DFT results

PBE run on Hf3Ti2N5 (R-3m) finished: density of states N(E) averaged over approximately E_F ± 0.2 eV = 0.325 states/eV per atom
PBEsol run on WNb (Cmmm) finished: density of states N(E) averaged over approximately E_F ± 0.2 eV = 0.607 states/eV per atom, average Fermi velocity = 7.685 10⁵ m/s, G_Hill = 88.28 GPa, Young's modulus E in the Hill approximation = 237.1 GPa, isotropic Poisson ratio (VRH) = 0.343, polycrystalline longitudinal elastic wave velocity v_l = 5.139 km/s
PBE run on LuCo3P2 (P6/mmm), on the lattice of HfCo3P2 finished: density of states N(E) averaged over approximately E_F ± 0.2 eV = 0.584 states/eV per atom, maximum spin magnetic moment on a single atom = 0.007 μ_B
PBE run on CuInNCl (R3m) (remark: doubtful) finished: density of states N(E) averaged over approximately E_F ± 0.2 eV = 0.100 states/eV per atom